{"formula": "C6H12Te2", "sg": "P-1", "xc": "r²SCAN+D3(BJ)", "density [g cm⁻³]": 2.450, "average nearest-neighbour interatomic distance [Å]": 1.207, "unit cell dimension a [Å]": 4.443, "length of lattice vector b [Å]": 8.407, "c-axis lattice parameter [Å]": 12.51, "average distance from the Te site to its first coordination shell [Å]": 2.073}
{"formula": "PbCuSbTe3", "sg": "P21/m, no. 11", "xc": "DFT-HSE06", "density [g cm⁻³]": 7.086, "average nearest-neighbour interatomic distance [Å]": 2.833, "unit cell dimension a [Å]": 9.083, "length of lattice vector b [Å]": 4.283, "c-axis lattice parameter [Å]": 9.531, "β (conventional cell) [deg]": 101.5}
{"formula": "Sr2CaB2Se6", "sg": "C2/m", "xc": "DFT-HSE06", "density [g cm⁻³]": 4.085, "average nearest-neighbour interatomic distance [Å]": 2.254, "unit cell dimension a [Å]": 11.68, "length of lattice vector b [Å]": 6.832, "c-axis lattice parameter [Å]": 8.191, "β (conventional cell) [deg]": 117.9}
{"formula": "CoNi3TaGe", "sg": "P3m1, no. 156", "xc": "DFT-PBEsol", "density [g cm⁻³]": 11.31, "average nearest-neighbour interatomic distance [Å]": 2.401, "unit cell dimension a [Å]": 4.027, "c-axis lattice parameter [Å]": 5.110, "mean Ta-site bond distance (CN = 11) [Å]": 2.616}
{"formula": "Cd6STe5", "sg": "P3m1, no. 156", "xc": "DFT-r2SCAN", "density [g cm⁻³]": 5.545, "average nearest-neighbour interatomic distance [Å]": 2.763, "unit cell dimension a [Å]": 4.559, "c-axis lattice parameter [Å]": 22.37, "mean Cd-site bond distance (CN = 4) [Å]": 2.796}
{"formula": "Ir4Cu5Al3", "sg": "P3m1, no. 156", "xc": "DFT-r2SCAN", "density [g cm⁻³]": 12.27, "average nearest-neighbour interatomic distance [Å]": 2.502, "unit cell dimension a [Å]": 4.214, "c-axis lattice parameter [Å]": 10.27, "average distance from the Ir site to its first coordination shell [Å]": 2.737}
{"formula": "Co8ZnInAl6", "sg": "Fmmm, no. 69", "xc": "DFT-PBEsol", "density [g cm⁻³]": 7.216, "average nearest-neighbour interatomic distance [Å]": 2.445, "unit cell dimension a [Å]": 5.706, "length of lattice vector b [Å]": 8.110, "c-axis lattice parameter [Å]": 16.18, "mean Zn-site bond distance (CN = 8) [Å]": 2.500}
{"formula": "Ca2MgAg4Zn3", "sg": "P-4m2, no. 115", "xc": "DFT-r2SCAN", "density [g cm⁻³]": 5.865, "average nearest-neighbour interatomic distance [Å]": 2.740, "unit cell dimension a [Å]": 4.182, "c-axis lattice parameter [Å]": 11.85, "average distance from the Zn site to its first coordination shell [Å]": 2.653}
{"formula": "Mg2PbHg4S7", "sg": "R3m, no. 160", "xc": "DFT-HSE06", "density [g cm⁻³]": 5.805, "average nearest-neighbour interatomic distance [Å]": 2.538, "unit cell dimension a [Å]": 4.160, "c-axis lattice parameter [Å]": 73.43, "average distance from the S site to its first coordination shell [Å]": 2.561}
{"formula": "Fe11Si", "sg": "Cmmm", "case": "no spin", "xc": "DFT-PBEsol", "density [g cm⁻³]": 8.907, "average nearest-neighbour interatomic distance [Å]": 2.370}
{"formula": "WPt6Ga", "sg": "P4/mmm, no. 123", "xc": "DFT-r2SCAN", "density [g cm⁻³]": 19.43, "average nearest-neighbour interatomic distance [Å]": 2.758, "unit cell dimension a [Å]": 3.924, "c-axis lattice parameter [Å]": 7.903, "mean W-site bond distance (CN = 12) [Å]": 2.760}
{"formula": "GaGeP", "sg": "P3m1, no. 156", "xc": "DFT-r2SCAN", "density [g cm⁻³]": 4.541, "average nearest-neighbour interatomic distance [Å]": 2.367, "unit cell dimension a [Å]": 3.908, "c-axis lattice parameter [Å]": 9.586, "mean Ga-site bond distance (CN = 4) [Å]": 2.393}
{"formula": "titanium monoboride", "sg": "I41/amd, no. 141", "experimental value": "TiB (Pnma): density = 4.565 g/cm³ (X-ray density)", "xc": "DFT-r2SCAN", "density [g cm⁻³]": 4.614, "average nearest-neighbour interatomic distance [Å]": 2.101, "unit cell dimension a [Å]": 3.149, "c-axis lattice parameter [Å]": 17.03, "mean Ti-site bond distance (CN = 7) [Å]": 2.370}
{"formula": "Y4Pb3Si5", "sg": "C2, no. 5", "xc": "DFT-r2SCAN", "density [g cm⁻³]": 6.368, "average nearest-neighbour interatomic distance [Å]": 2.673, "unit cell dimension a [Å]": 5.704, "length of lattice vector b [Å]": 18.02, "c-axis lattice parameter [Å]": 5.672, "β (conventional cell) [deg]": 91.20}
{"formula": "Cs2TlI3", "sg": "Immm, no. 71", "xc": "DFT-HSE06", "density [g cm⁻³]": 4.320, "average nearest-neighbour interatomic distance [Å]": 3.713, "unit cell dimension a [Å]": 5.339, "length of lattice vector b [Å]": 7.611, "c-axis lattice parameter [Å]": 16.10, "mean I-site bond distance (CN = 6) [Å]": 3.796}
{"formula": "CrCd3Te4", "sg": "P-43m, no. 215", "xc": "DFT-PBEsol", "density [g cm⁻³]": 5.711, "average nearest-neighbour interatomic distance [Å]": 2.805, "unit cell dimension a [Å]": 6.395, "mean Cd-site bond distance (CN = 4) [Å]": 2.798}